| Crystal | System | Functional | Remark | Result |
|---|---|---|---|---|
| amorphous indium gallium oxide with an atomic In:Ga ratio of 2:1 | O atom (bonded to 2 In and 1 Ga; 3.83 Å from the defect) at interstitial H (charge +1; as a hydroxyl; nearest metals Ga at 2.5 Å, In at 2.7 Å, In at 2.8 Å, Ga at 3.1 Å and In at 3.1 Å) | LAK on r2SCAN geometries | such values missed their lab check; a learned potential made the glass; includes a lasting rearrangement of the glass | quadrupole coupling C_Q of ¹⁷O 4.22 MHz |
| Si₂H₆* → 2 SiH₃* on Cp-precovered Mo(110) (2.3 Cp/nm²) | 1.75 nm² cell | harmonic transition-state theory on optB88-vdW//rev-vdW-DF2 | the same calculation in rev-vdW-DF2 missed its lab check on clean surfaces' barriers; the path may rise further; any barrier to entering the layer is left out; only an estimate, as no saddle converged | log10 of the reaction probability per collision from the gas (300 °C, if the layer doesn't block it) -0.1 |